compound & symmetry & theory & volume [Å³/atom] \\
\hline
rhombohedral Li2LuCu2Te4 & No. 166 & r2SCAN+D4 & 23.8 \\